DFT results

[r²SCAN] amorphous In-Ga-Zn-O (In:Ga:Zn = 2:3:1), Zn atom (bonded to 3 O; to 4 O without the defect; 2.47 Å from the defect) at an O vacancy holding two H (charge +2; as one H on metal and a hydroxyl; the missing O was bonded to 2 In, 1 Ga and 1 Zn; nearest metals Ga at 1.8 Å, In at 2.2 Å, Zn at 2.5 Å, In at 2.5 Å and In at 3.6 Å) (remark: not checked against measurements; a learned potential made the glass; without the cell's charged background, about 0.2 eV higher per unit of positive charge; with the core hole its sign may differ): ΔEB(Zn 1s, initial state) with respect to the pristine-film Zn average = 0.90 eV, initial-state chemical shift of the Zn 1s XPS binding energy from the same atom's defect-free value = 0.62 eV
[r²SCAN] InGaZnO4 quenched into the amorphous state at 270 K ps⁻¹, Zn atom (neighbours O at 1.93, 2.10 and 2.13 Å; H at 1.62 Å; nearest metal Zn at 2.87 Å; 1.62 Å from the defect) at an O vacancy holding two H (charge +2; as one H on metal and a hydroxyl; the missing O was bonded to 3 Zn; nearest metals Zn at 1.8 Å, Zn at 2.2 Å, Zn at 2.5 Å, Zn at 3.2 Å and In at 3.7 Å) (remark: not checked against measurements; a learned potential made the glass; without the cell's charged background, about 0.2 eV higher per unit of positive charge; with the core hole its sign may differ): ΔEB(Zn 1s, initial state) with respect to the pristine-film Zn average = 1.08 eV, initial-state chemical shift of the Zn 1s XPS binding energy from the same atom's defect-free value = 0.49 eV
[r²SCAN] amorphous In-Ga-Zn-O (In:Ga:Zn = 1:1:4), Zn atom (bonded to 5 O; 2.80 Å from the defect) at interstitial H (charge -1; as a hydroxyl; nearest metals Ga at 2.5 Å, In at 2.5 Å, In at 2.6 Å, In at 2.7 Å and Zn at 2.8 Å) (remark: not checked against measurements; a learned potential made the glass; it may ionize in a larger cell; metals trap two of the electrons, and in HSE06 such forms are almost never as stable as charge +1; includes a lasting rearrangement of the glass; without the cell's charged background, about 0.2 eV higher per unit of positive charge; with the core hole its sign may differ): ΔEB(Zn 1s, initial state) with respect to the pristine-film Zn average = -0.27 eV, initial-state chemical shift of the Zn 1s XPS binding energy from the same atom's defect-free value = -0.16 eV
[r²SCAN] amorphous In-Ga-Zn-O (In:Ga:Zn = 1:3:2), Zn atom (neighbours O at 1.98, 2.07 and 2.14 Å; H at 1.86 Å; nearest metal Ga at 2.50 Å; 1.41 Å from the defect) at an O vacancy holding one H (charge -1; as H on metal; the missing O was bonded to 1 In, 1 Ga and 2 Zn; nearest metals Zn at 1.4 Å, Ga at 1.6 Å, Zn at 2.3 Å, In at 2.4 Å and Ga at 3.4 Å) (remark: not checked against measurements; a learned potential made the glass; it may ionize in a larger cell; metals trap two of the electrons, and in HSE06 such forms are almost never as stable as charge +1; without the cell's charged background, about 0.2 eV higher per unit of positive charge; with the core hole its sign may differ): ΔEB(Zn 1s, initial state) with respect to the pristine-film Zn average = 0.40 eV, initial-state chemical shift of the Zn 1s XPS binding energy from the same atom's defect-free value = 0.62 eV
[r²SCAN] amorphous In-Ga-Zn-O (In:Ga:Zn = 1:1:2), Zn atom (bonded to 4 O; 3.89 Å from the defect) at interstitial H (charge -1; as H on metal; nearest metals Ga at 1.6 Å, Zn at 2.1 Å, Ga at 2.6 Å, Zn at 2.7 Å and Ga at 3.1 Å) (remark: not checked against measurements; a learned potential made the glass; usually not the lowest form at this charge; without the cell's charged background, about 0.2 eV higher per unit of positive charge; with the core hole its sign may differ): ΔEB(Zn 1s, initial state) with respect to the pristine-film Zn average = -0.12 eV, initial-state chemical shift of the Zn 1s XPS binding energy from the same atom's defect-free value = -0.03 eV
[r²SCAN] amorphous In-Ga-Zn-O (In:Ga:Zn = 1:3:6), Zn atom (bonded to 4 O; to 5 O without the defect; 3.29 Å from the defect) at an O vacancy (charge +2; the missing O was bonded to 1 Ga and 3 Zn; nearest metals Ga at 2.1 Å, Zn at 2.4 Å, Zn at 2.4 Å, Zn at 2.6 Å and Zn at 2.9 Å) (remark: not checked against measurements; a learned potential made the glass; includes a lasting rearrangement of the glass; without the cell's charged background, about 0.2 eV higher per unit of positive charge; with the core hole its sign may differ): ΔEB(Zn 1s, initial state) with respect to the pristine-film Zn average = 0.15 eV, initial-state chemical shift of the Zn 1s XPS binding energy from the same atom's defect-free value = 0.13 eV
[r²SCAN] amorphous In-Ga-Zn-O (In:Ga:Zn = 5:1:6), Zn atom (neighbours O at 1.87, 1.89 and 1.99 Å; nearest metal Zn at 2.66 Å; 2.62 Å from the defect) at an O vacancy (charge +2; the missing O was bonded to 2 In and 2 Zn; nearest metals In at 2.5 Å, Zn at 2.6 Å, Zn at 2.6 Å, Zn at 2.6 Å and In at 2.7 Å) (remark: not checked against measurements; a learned potential made the glass; without the cell's charged background, about 0.2 eV higher per unit of positive charge; with the core hole its sign may differ): ΔEB(Zn 1s, initial state) with respect to the pristine-film Zn average = 1.05 eV, initial-state chemical shift of the Zn 1s XPS binding energy from the same atom's defect-free value = 0.89 eV
[r²SCAN] amorphous In-Ga-Zn-O (In:Ga:Zn = 2:1:1), Zn atom (bonded to 5 O; 3.24 Å from the defect) at an O vacancy (charge +2; the missing O was bonded to 2 In and 2 Ga; nearest metals In at 2.2 Å, In at 2.5 Å, Ga at 2.5 Å, Ga at 2.6 Å and In at 3.0 Å) (remark: not checked against measurements; a learned potential made the glass; includes a lasting rearrangement of the glass; without the cell's charged background, about 0.2 eV higher per unit of positive charge; with the core hole its sign may differ): ΔEB(Zn 1s, initial state) with respect to the pristine-film Zn average = -0.30 eV, initial-state chemical shift of the Zn 1s XPS binding energy from the same atom's defect-free value = 0.00 eV
[r²SCAN] amorphous Ga-Zn-O with Ga:Zn = 1:2, Zn atom (bonded to 4 O; 3.73 Å from the defect) at an O vacancy holding one H (charge -1; as H on metal; the missing O was bonded to 1 Ga and 3 Zn; nearest metals Zn at 1.5 Å, Zn at 1.6 Å, Zn at 1.8 Å, Zn at 2.0 Å and Zn at 3.3 Å) (remark: not checked against measurements; a learned potential made the glass; metals trap two of the electrons, and in HSE06 such forms are almost never as stable as charge +1; without the cell's charged background, about 0.2 eV higher per unit of positive charge; with the core hole its sign may differ): ΔEB(Zn 1s, initial state) with respect to the pristine-film Zn average = -0.19 eV, initial-state chemical shift of the Zn 1s XPS binding energy from the same atom's defect-free value = -0.31 eV
[r²SCAN] amorphous Ga-Zn-O with Ga:Zn = 2:1, Zn atom (neighbours O at 1.93, 1.94, 1.98 and 2.06 Å; nearest metal Ga at 3.06 Å; 2.32 Å from the defect) at interstitial H (charge +1; as a hydroxyl; nearest metals Zn at 2.3 Å, Ga at 2.4 Å, Zn at 2.6 Å, Zn at 2.8 Å and Ga at 3.1 Å) (remark: not checked against measurements; a learned potential made the glass; without the cell's charged background, about 0.2 eV higher per unit of positive charge; with the core hole its sign may differ): ΔEB(Zn 1s, initial state) with respect to the pristine-film Zn average = 0.42 eV, initial-state chemical shift of the Zn 1s XPS binding energy from the same atom's defect-free value = 0.65 eV
[r²SCAN] amorphous In-Ga-Zn-O (In:Ga:Zn = 2:1:2), Zn atom (bonded to 4 O; 3.06 Å from the defect) at an O vacancy (charge 0; the missing O was bonded to 2 In and 2 Zn; nearest metals In at 2.0 Å, In at 2.2 Å, Zn at 2.6 Å, Zn at 3.1 Å and In at 3.7 Å) (remark: not checked against measurements; a learned potential made the glass; it may ionize in a larger cell; with the core hole its sign may differ): ΔEB(Zn 1s, initial state) with respect to the pristine-film Zn average = 0.06 eV, initial-state chemical shift of the Zn 1s XPS binding energy from the same atom's defect-free value = 0.20 eV